At the DD-PBE0 on HSE06 geometries level, the H interstitial in wurtzite GaN (charge 0, spin 1/2, about C3v symmetry, nucleus: Ga with 4 N at 1.94 to 1.95 Å, 4.06 Å from the atom with the most spin, mean of 3 alike) (remark: this charge is never the stable one) shows a ⁶⁹Ga quadrupole coupling constant of 2.40 MHz and a Voronoi atomic spin population ρ of 0.014 electrons.